Computed values

[SevenNet-l3i5 (machine-learned potential)] tetragonal PbLaAlO4 (I4mm): formation energy = -2.56 eV per atom